Calculated properties

H-transfer step from adsorbed NHN to the Ir(111) surface, NHN* → N2* + H* | harmonic transition-state theory on optB88-vdW//rev-vdW-DF2 (remark: the same calculation in rev-vdW-DF2 missed its lab check on barriers; the saddle is mainly another motion than the bond's breaking) | log10(kf/s⁻¹) at 200 °C: 7.4 | log10(kf/s⁻¹) at 300 °C: 8.5 | log10(kf/s⁻¹) at 400 °C: 9.3 | log₁₀(k_−1/s⁻¹), reverse step, per site with θ = 1 for each reacting adsorbate, T = 300 °C: -2.6
conversion of the ring species cyclo[C(CC)CHCHC(CH)CHCH]* to cyclo[C(C)CHCHC(CC)CHCH]* with release of H* onto Ru(0001) | harmonic transition-state theory on rev-vdW-DF2 (remark: this method missed its lab check on barriers) | log10(kf/s⁻¹) at 200 °C: 9.4 | log10(kf/s⁻¹) at 300 °C: 10.2 | log10(kf/s⁻¹) at 400 °C: 10.7 | log₁₀(k_−1/s⁻¹), reverse step, per site with θ = 1 for each reacting adsorbate, T = 300 °C: 7.5
H-transfer step from adsorbed CH2CHCH2 to the Mo(111) surface, CH2CHCH2* → CH2CCH2* + H* | harmonic transition-state theory on rev-vdW-DF2 (remark: this method missed its lab check on barriers) | log10(kf/s⁻¹) at 200 °C: 6.2 | log10(kf/s⁻¹) at 300 °C: 7.4 | log10(kf/s⁻¹) at 400 °C: 8.2 | log₁₀(k_−1/s⁻¹), reverse step, per site with θ = 1 for each reacting adsorbate, T = 300 °C: 5.4
reaction CH2CH* + O* → CH2C* + OH* on the Rh(111) surface | harmonic transition-state theory on RPBE//rev-vdW-DF2 | log10 of the forward rate coefficient in s⁻¹ per surface site at 200 °C, for unit coverages of the reactants: 2.2 | log10 of the forward rate coefficient in s⁻¹ per surface site at 300 °C, for unit coverages of the reactants: 4.2 | log10 of the forward rate coefficient in s⁻¹ per surface site at 400 °C, for unit coverages of the reactants: 5.6 | log₁₀(k_−1/s⁻¹), reverse step, per site with θ = 1 for each reacting adsorbate, T = 300 °C: 2.7
BH(a) → B(a) + H(a) dissociation step on the Co(0001) facet | harmonic transition-state theory on rev-vdW-DF2 (remark: this method missed its lab check on barriers) | log10(kf/s⁻¹) at 200 °C: 6.7 | log10(kf/s⁻¹) at 300 °C: 7.8 | log10(kf/s⁻¹) at 400 °C: 8.6 | log₁₀(k_−1/s⁻¹), reverse step, per site with θ = 1 for each reacting adsorbate, T = 300 °C: 10.3
the reaction CCHCHCHC* → CHCHC* + CHC* on Al-terminated γ-TiAl(110) | harmonic transition-state theory on rev-vdW-DF2 (remark: this method missed its lab check on barriers; a much lower path may exist) | log10(kf/s⁻¹) at 200 °C: -2.6 | log10(kf/s⁻¹) at 300 °C: 0.0 | log10(kf/s⁻¹) at 400 °C: 1.8 | log₁₀(k_−1/s⁻¹), reverse step, per site with θ = 1 for each reacting adsorbate, T = 300 °C: 3.7
Al(C2H5)3Cl* + Ta(CH3)3Cl* → Ta(C2H5)(CH3)3Cl* + Al(C2H5)2Cl* on Al3Ta(110) (Al termination) | harmonic transition-state theory on optB88-vdW//rev-vdW-DF2 (remark: the same calculation in rev-vdW-DF2 missed its lab check on barriers; the barrier may be too low, as DFT didn't follow the whole path; a much lower path may exist; an earlier saddle may be higher) | log10 of the forward rate coefficient in s⁻¹ per surface site at 200 °C, for unit coverages of the reactants: -8.7 | log10 of the forward rate coefficient in s⁻¹ per surface site at 300 °C, for unit coverages of the reactants: -5.1 | log10 of the forward rate coefficient in s⁻¹ per surface site at 400 °C, for unit coverages of the reactants: -2.5 | log₁₀(k_−1/s⁻¹), reverse step, per site with θ = 1 for each reacting adsorbate, T = 300 °C: 1.4
the reaction C2H5* → CH3CH* + H* on Al-terminated Al3Ti(110) | harmonic transition-state theory on r2SCAN+rVV10//rev-vdW-DF2 (remark: the same calculation in rev-vdW-DF2 missed its lab check on barriers) | log10(kf/s⁻¹) at 200 °C: 3.2 | log10(kf/s⁻¹) at 300 °C: 4.7 | log10(kf/s⁻¹) at 400 °C: 5.9 | log₁₀(k_−1/s⁻¹), reverse step, per site with θ = 1 for each reacting adsorbate, T = 300 °C: 6.4
elementary step Mo(HCl)(NH2)Cl* → Mo(NH2)Cl* + HCl* on the Mo/N termination of β-Mo2N(001) | harmonic transition-state theory on r2SCAN+rVV10//rev-vdW-DF2 (remark: the same calculation in rev-vdW-DF2 missed its lab check on barriers; only an estimate, as no saddle converged) | log10(kf/s⁻¹) at 200 °C: 11.2 | log10(kf/s⁻¹) at 300 °C: 11.4 | log10(kf/s⁻¹) at 400 °C: 11.6
C2H6 dissociation (C2H6* → 2 CH3*) on the Si termination of IrSi(011) (b < a < c setting) | harmonic transition-state theory on RPBE//rev-vdW-DF2 (remark: the reactant is unbound in this method, so this means little) | log10(kf/s⁻¹) at 200 °C: -8.8 | log10(kf/s⁻¹) at 300 °C: -5.0 | log10(kf/s⁻¹) at 400 °C: -2.3
the reaction acac* → CH3C(CH)O* + CH3CO* on Si-terminated CoSi2(111), acac: acetylacetonate | harmonic transition-state theory on rev-vdW-DF2 (remark: this method missed its lab check on barriers) | log10(kf/s⁻¹) at 200 °C: 5.1 | log10(kf/s⁻¹) at 300 °C: 6.2 | log10(kf/s⁻¹) at 400 °C: 7.0 | log₁₀(k_−1/s⁻¹), reverse step, per site with θ = 1 for each reacting adsorbate, T = 300 °C: 2.4
reaction Ti(CH3CH(CH3)O)(CH3C(CH3)O)* → Ti(CH3CH(CH3)O)* + CH3C(CH3)O* on Si-terminated C49-TiSi2(021) (axes a < c < b) | harmonic transition-state theory on optB88-vdW//rev-vdW-DF2 (remark: the same calculation in rev-vdW-DF2 missed its lab check on barriers; the surface itself rearranges) | log10(kf/s⁻¹) at 200 °C: 1.7 | log10(kf/s⁻¹) at 300 °C: 3.7 | log10(kf/s⁻¹) at 400 °C: 5.0 | log₁₀(k_−1/s⁻¹), reverse step, per site with θ = 1 for each reacting adsorbate, T = 300 °C: 8.8
SiCl2F2* → SiCl2F* + F* on the Si-terminated Mo5Si3(110) surface | harmonic transition-state theory on rev-vdW-DF2 (remark: this method missed its lab check on barriers) | log10(kf/s⁻¹) at 200 °C: 1.8 | log10(kf/s⁻¹) at 300 °C: 3.6 | log10(kf/s⁻¹) at 400 °C: 4.8 | log₁₀(k_−1/s⁻¹), reverse step, per site with θ = 1 for each reacting adsorbate, T = 300 °C: -1.2 | log10 of the reactive sticking coefficient at 300 °C: -9.9
CH3NH(ads) → CH2NH(ads) + H(ads) on TiSi(210) (Si termination, b < c < a setting) | harmonic transition-state theory on optB88-vdW//rev-vdW-DF2 (remark: the same calculation in rev-vdW-DF2 missed its lab check on barriers) | log10(kf/s⁻¹) at 200 °C: 3.6 | log10(kf/s⁻¹) at 300 °C: 5.2 | log10(kf/s⁻¹) at 400 °C: 6.3 | log₁₀(k_−1/s⁻¹), reverse step, per site with θ = 1 for each reacting adsorbate, T = 300 °C: 8.5
decomposition CH3O* → HCHO* + H* over MnP-structured RhSi (011), Si termination, axes b < a < c | harmonic transition-state theory on RPBE//rev-vdW-DF2 | log10(kf/s⁻¹) at 200 °C: -2.2 | log10(kf/s⁻¹) at 300 °C: 0.2 | log10(kf/s⁻¹) at 400 °C: 1.9 | log₁₀(k_−1/s⁻¹), reverse step, per site with θ = 1 for each reacting adsorbate, T = 300 °C: 7.7
iodine transfer from adsorbed TaNI2 to the N-terminated ε-TaN(10-11) surface to form adsorbed TaNI | harmonic transition-state theory on r2SCAN+rVV10//rev-vdW-DF2 (remark: the same calculation in rev-vdW-DF2 missed its lab check on barriers; an earlier saddle may be higher) | log10(kf/s⁻¹) at 200 °C: 11.1 | log10(kf/s⁻¹) at 300 °C: 11.3 | log10(kf/s⁻¹) at 400 °C: 11.4 | log₁₀(k_−1/s⁻¹), reverse step, per site with θ = 1 for each reacting adsorbate, T = 300 °C: 10.5
the reaction Ti(N(CH3)2)2(HCl)(NH)* → Ti(N(CH3)2)2(NH)* + HCl* on N/Ti-terminated TiN(100) | harmonic transition-state theory on RPBE//rev-vdW-DF2 (remark: only an estimate, as no saddle converged; a reactant or product has no intact minimum; further bonds break past the saddle) | log10(kf/s⁻¹) at 200 °C: 13.0 | log10(kf/s⁻¹) at 300 °C: 13.1 | log10(kf/s⁻¹) at 400 °C: 13.1
reaction Co(tmeda)Cl* → CoCl* + tmeda* on Co/Si-terminated CoSi(100) precovered with 15.4 Si per nm², 1.56 nm² cell, tmeda: tetramethylethylenediamine | harmonic transition-state theory on optB88-vdW//rev-vdW-DF2 (remark: the same calculation in rev-vdW-DF2 missed its lab check on clean surfaces' barriers; the surface itself rearranges; an adsorbed state may be short-lived; the saddle has no imaginary mode on a rigid slab; the layer is metastable; a lower path, on which other bonds change too, may exist; DFT didn't follow the whole path; the saddle is mainly another motion than the bond's breaking) | log10(kf/s⁻¹) at 200 °C: 4.1 | log10(kf/s⁻¹) at 300 °C: 5.9 | log10(kf/s⁻¹) at 400 °C: 7.2
CH3CH(O)CH2NCH* -> CH3CH(O)CH2NC* + H* on δ-Ni2Si(100) with Ni termination, in the b < a < c setting | harmonic transition-state theory on r2SCAN+rVV10//rev-vdW-DF2 (remark: the same calculation in rev-vdW-DF2 missed its lab check on barriers) | log10(kf/s⁻¹) at 200 °C: 5.5 | log10(kf/s⁻¹) at 300 °C: 6.9 | log10(kf/s⁻¹) at 400 °C: 8.0 | log₁₀(k_−1/s⁻¹), reverse step, per site with θ = 1 for each reacting adsorbate, T = 300 °C: 7.1
dissociation of adsorbed SiF2 into adsorbed SiF and adsorbed F on the Ru/Si-terminated (110) surface of CsCl-type RuSi | harmonic transition-state theory on optB88-vdW//rev-vdW-DF2 (remark: the same calculation in rev-vdW-DF2 missed its lab check on barriers; no saddle, and the path may rise further) | log10(kf/s⁻¹) at 200 °C: 4.1 | log10(kf/s⁻¹) at 300 °C: 5.6 | log10(kf/s⁻¹) at 400 °C: 6.6 | log₁₀(k_−1/s⁻¹), reverse step, per site with θ = 1 for each reacting adsorbate, T = 300 °C: 11.6 | log10 of the reactive sticking coefficient at 300 °C: 0.0
the reaction SiFCH3* → CH3* + SiF* on Si-terminated NbSi2(10-12) | harmonic transition-state theory on RPBE//rev-vdW-DF2 | log10(kf/s⁻¹) at 200 °C: 0.4 | log10(kf/s⁻¹) at 300 °C: 2.4 | log10(kf/s⁻¹) at 400 °C: 3.8 | log₁₀(k_−1/s⁻¹), reverse step, per site with θ = 1 for each reacting adsorbate, T = 300 °C: 0.0
scission of surface-bound Ni(CH2CHCH2)2 into surface-bound Ni(CH2CHCH2) and CH2CHCH2 on the Ni/Si termination of NiSi(111) | harmonic transition-state theory on r2SCAN+rVV10//rev-vdW-DF2 (remark: the same calculation in rev-vdW-DF2 missed its lab check on barriers) | log10(kf/s⁻¹) at 200 °C: 6.3 | log10(kf/s⁻¹) at 300 °C: 7.4 | log10(kf/s⁻¹) at 400 °C: 8.1 | log₁₀(k_−1/s⁻¹), reverse step, per site with θ = 1 for each reacting adsorbate, T = 300 °C: -8.0 | log10 of the reactive sticking coefficient at 300 °C: 0.0
elementary step MoO(OH)Cl2* → MoO2Cl2* + H* on Si-terminated MoSi2(10-11) (hexagonal phase) | harmonic transition-state theory on r2SCAN+rVV10//rev-vdW-DF2 (remark: the same calculation in rev-vdW-DF2 missed its lab check on barriers) | log10(kf/s⁻¹) at 200 °C: 7.4 | log10(kf/s⁻¹) at 300 °C: 8.3 | log10(kf/s⁻¹) at 400 °C: 9.0 | log₁₀(k_−1/s⁻¹), reverse step, per site with θ = 1 for each reacting adsorbate, T = 300 °C: 0.8
scission of surface-bound Co(CO)(NO) into surface-bound Co(CO) and NO on the Al/Co termination of CoAl(110) | harmonic transition-state theory on r2SCAN+rVV10//rev-vdW-DF2 (remark: the same calculation in rev-vdW-DF2 missed its lab check on barriers; the energy of spin polarization is rev-vdW-DF2's; the saddle has no imaginary mode on a rigid slab; may be too high, as its change with spin is borrowed; the slab's lower magnetic state isn't used) | log10(kf/s⁻¹) at 200 °C: 6.3 | log10(kf/s⁻¹) at 300 °C: 7.5 | log10(kf/s⁻¹) at 400 °C: 8.3 | log₁₀(k_−1/s⁻¹), reverse step, per site with θ = 1 for each reacting adsorbate, T = 300 °C: 11.4
reaction Al(C2H5)(MeCp)* → Al(MeCp)* + C2H5* on Al/Sc-terminated Al3Sc(111) | harmonic transition-state theory on RPBE//rev-vdW-DF2 | log10(kf/s⁻¹) at 200 °C: 6.2 | log10(kf/s⁻¹) at 300 °C: 7.3 | log10(kf/s⁻¹) at 400 °C: 8.1 | log₁₀(k_−1/s⁻¹), reverse step, per site with θ = 1 for each reacting adsorbate, T = 300 °C: 4.0
decomposition of adsorbed SiH2N(C(CH3)(NCH(CH3)2))(CH(CH3)2) to adsorbed SiHN(C(CH3)(NCH(CH3)2))(CH(CH3)2) and adsorbed H on Cu(111) | harmonic transition-state theory on RPBE//rev-vdW-DF2 | log10(kf/s⁻¹) at 200 °C: 6.1 | log10(kf/s⁻¹) at 300 °C: 7.3 | log10(kf/s⁻¹) at 400 °C: 8.2 | log₁₀(k_−1/s⁻¹), reverse step, per site with θ = 1 for each reacting adsorbate, T = 300 °C: 7.8